CHf₂N₂Nb₂ (100) surface in Imm2, No. 44, 11.0 Å slab by DFT-r2SCAN → electronic density of states near the Fermi level (within about 0.2 eV) 0.419 states/eV per atom
P₂PtSi₃ in P1, No. 1, point defect B_Si (site 1 of 6), with 8.33% boron by DFT-HSE06 → computed maximum bandgap in the neighbourhood of the Fermi energy 0.819 eV, computed gap between the highest occupied and lowest unoccupied levels 0.000 eV
KLaSSe (11-20) surface in R3m, No. 160, 6.5 Å slab by DFT-PBEsol → ionization potential 4.16 eV
Al5NP4 in I-4, neutral P-on-Al antisite (next to 4 P), 30-atom cell by DFT-PBEsol (remark: doubtful) → total spin magnetic moment of the cell 0.468 μ_B, largest single-site spin moment (m_max) 0.040 μ_B